We ran r²SCAN+SOC on CsPo (Fm-3m) (remark: doubtful: it includes the strain energy of another functional's geometry) and found that its energy relative to the Pbam structure is 295.0 meV/atom.